Within r²SCAN+rVV10, Cs2CrS2F4 (space group C2/m) is found to have a theoretical band gap of 0.51 eV. Within optB86b-vdW, matlockite-type BaIF (space group P4/nmm) is found to have a theoretical band gap of 3.91 eV. KCdBr3 (space group R3c) was studied in HSE06 hybrid DFT, where its theoretical band gap equals 2.70 eV. NaRu4P4 (space group P4/mmm) was studied in r²SCAN+rVV10, where its theoretical band gap equals 0.00 eV. Within HSE06 hybrid DFT, Li3BiF6 (space group P21/m) is found to have a theoretical band gap of 6.53 eV. Within r²SCANh, SnF2 (space group Fm-3m) is found to have a theoretical band gap of 4.29 eV. Within HSE06 hybrid DFT, Ca2CdAsP (space group Cmc21) is found to have a theoretical band gap of 1.80 eV. Within HSE06 hybrid DFT, Cs3Zn4Sb5O18 (space group R32) is found to have a theoretical band gap of 3.71 eV. ScICl3 (space group C2/m) was studied in r²SCAN+rVV10, where its theoretical band gap equals 1.06 eV. Within r2SCAN meta-GGA, Li2MgHgAs2 (space group P-4m2) is found to have a theoretical band gap of 0.49 eV. NaClO4 (space group F-43m) was studied in PBE0, where its theoretical band gap equals 7.07 eV. Within r²SCAN+rVV10, PdAl2S4 (space group P4_2/mcm) is found to have a theoretical band gap of 0.60 eV.